Simulation summary

crystal, symmetry, case, method, remark, substitution energy E_sub [eV]
CaIn2Ge2, #164, "sodium atom occupying a calcium lattice site, 1 of 6 replaced", TM, doubtful: it includes the strain energy of another functional's geometry, 1.42
CdZn5S5Se, Cm, "Cl substituting for S (site 1 of 5), 1 in 15", DFT-r2SCAN, -, 1.15
Cu2O (dicopper oxide), #224, "rhodium atom occupying a copper lattice site, 1 of 16 replaced", DFT-PBEsol, -, 1.23
MgLa4Ru, #216, "iron atom occupying a ruthenium lattice site, 1 of 4 replaced", DFT-r2SCAN, -, 1.93
CaHfIr, #129, "niobium atom occupying a hafnium lattice site, 1 of 8 replaced", PET-OMAD-S (machine-learned potential), -, 0.91
orthorhombic copper germanium selenide, -, "chlorine atom occupying a selenium lattice site (next to 3 Cu and 1 Ge), 1 of 15 replaced", MACE-MPA-0 (machine-learned potential), -, -0.16
Ba2IrAgN, #123, "carbon atom occupying a nitrogen lattice site, 1 of 6 replaced", DFT-PBEsol, -, 1.72
Sb6Se4Te5, C2/m, "Br substituting for Se (3-fold site), 1 in 12", HSE06+D3(BJ), doubtful: it includes the strain energy of another functional's geometry, -0.23